r2SCAN run on (100) Mg5Al7O16 surface in No. 10, half a layer of O termination above MgAl, 2 O and Mg2Al2O4 finished: work function Φ = 5.83 eV
r2SCAN run on Cu3PSe4 in I-42m, (110) surface, ending in Se over 2 Cu finished: work function Φ = 5.55 eV
r2SCAN run on ThPtSn in F-43m, (110) surface, ending in ThPtSn over ThPtSn finished: work function Φ = 3.61 eV
r2SCAN run on (100) fluorite-type copper dialuminide surface, half a layer of Cu termination above 2 Al finished: work function Φ = 4.25 eV
r2SCAN run on (100) Ho4NiGa12 surface in No. 229, half a layer of Ga termination above Ho4Ga2 finished: work function Φ = 3.27 eV
r2SCAN run on BaFe2Al9 in P6/mmm, (0001) surface, ending in half a plane of Al over BaFe2Al3 finished: work function Φ = 3.99 eV
r2SCAN run on Cu2GeS3 (copper germanium sulfide) in No. 44, (010) slab, CuS termination above GeS finished: work function Φ = 4.77 eV
r2SCAN run on (111) BaPtGe surface in No. 198, Ba termination above Ge finished: work function Φ = 3.10 eV
r2SCAN run on (10-11) Ti3NbAl2C2 surface in No. 156, Al termination above Ti and C finished: work function Φ = 4.10 eV
r2SCAN run on VB3 in C2/m, (001) surface, ending in B over V finished: work function Φ = 4.61 eV
r2SCAN run on (11-21) DyPdZn surface in No. 189, 2 Pd termination above 2 Dy finished: work function Φ = 3.42 eV
r2SCAN run on tau-MnAl in P4/mmm, (100) surface, ending in Mn over Al finished: work function Φ = 3.90 eV